DFT-PBEsol predicts that a 2D form of ZrSHCl (R3m) (layer number N = 1) (remark: doubtful: it includes the strain energy of another functional's geometry) has a formation energy per atom of -1.43 eV per atom.

DFT-HSE06 predicts that Ge substituting for Al in Ga3AlNP3 (Pmm2) (1 in 4) has a substitution energy of 2.18 eV.

DFT-HSE06 predicts that WZrGe (Pnma) has a computed band gap Eg of 0.00 eV.

rMS-RPBEl gives Pd5Sn (R32) a density of states within about 0.4 eV of the Fermi energy of 0.764 states/eV per atom.